First-principles data

Calculations on tetragonal Ag4Nb (space group I4/m) (-2% biaxial strain parallel to (001)) with r²SCAN yield a strain component in the direction normal to (001) of 2.843 %. Calculations on tetragonal AgNb8 (space group I4/mmm) (-1% biaxial strain parallel to (001)) with r²SCAN yield a strain component in the direction normal to (001) of 1.074 %. With r²SCAN, we obtain for tetragonal Ir2ZrCa (space group P4/mmm) (-3% biaxial strain parallel to (001)) a strain component in the direction normal to (001) of 2.822 %. With r²SCAN, we obtain for tetragonal ordered Cd0.25Zn0.75Te (space group P-4m2) (-1.6% biaxial strain parallel to (001)) a strain component in the direction normal to (001) of 1.797 %. Calculations on tetragonal Co2YGe2 (space group I4/mmm) (-3% biaxial strain parallel to (001)) with r²SCAN yield a strain component in the direction normal to (001) of 2.763 %. With HSE06, we obtain for tetragonal Li2SrSiTe4 (space group I-42m) (+2.4% biaxial strain parallel to (001)) a strain component in the direction normal to (001) of -2.487 %. Calculations on tetragonal Ru2Ge3 (space group P-4c2) (-1.5% biaxial strain parallel to (001)) with r²SCAN yield a strain component in the direction normal to (001) of 1.347 %. With r²SCAN, we obtain for TiPt6Pd (space group P4/mmm) (+2% biaxial strain in the (001) plane) a strain component in the direction normal to (001) of -2.427 %. Calculations on tetragonal CuCaTeF (space group P4/nmm) (-1.5% biaxial strain parallel to (001)) with HSE06 yield a strain component in the direction normal to (001) of 1.608 %. Calculations on La2GeMoO8 (space group I-4) (+2.4% biaxial strain in the (001) plane) with r²SCAN yield a strain component in the direction normal to (001) of -2.234 %. Calculations on tetragonal CdCa4Ba (space group P4/mmm) (-1.5% biaxial strain parallel to (001)) with r²SCAN yield a strain component in the direction normal to (001) of 2.013 %. Calculations on kesterite copper zinc tin sulphide (+3.6% biaxial strain parallel to (001)) with r²SCAN yield a strain component in the direction normal to (001) of -4.540 %.